Formula  Symmetry  Method  Remark  Result
Cs$_{2}$Ca$_{2}$SbBi  P4mm  PBEsol  without LO-TO splitting  maximum zone-center phonon frequency (no LO-TO splitting) 187 cm⁻¹
Ti$_{3}$Al$_{5}$  P4/mmm  SevenNet-l3i5 (machine-learned potential)  -  enthalpy of formation -0.42 eV/atom